1. Ba7Ir12B12 (R-3m): r2SCAN meta-GGA computed electronic band gap 0.00 eV
2. Ba6Sn2Bi (P-62m): r2SCAN meta-GGA mass density 5.23 g/cc, formation energy with respect to competing phases 69 meV atom⁻¹, E_coh per atom 3.12 eV/atom, total DOS at the Fermi energy 0.57 per eV per atom
3. barium dichloride (P4/nmm): HSE06 hybrid DFT computed direct gap E_g^dir 5.81 eV
4. LiRaF3 (P63/mmc): r2SCAN+rVV10 E_f -3.79 eV/atom
5. YSn3Te4 (Pm-3m): r2SCAN, from the optical spectrum ħω_p (Drude) 3.99 eV
6. Ba2Ni (Pa-3): r2SCAN meta-GGA E_f 0.14 eV/atom
7. ordered SrIn2.5Al0.5 (P4/mmm): DFT (PBEsol) volume 26.1 Å³ per atom
8. PaBi (R-3m): r2SCAN meta-GGA volume 32.1 Å³ per atom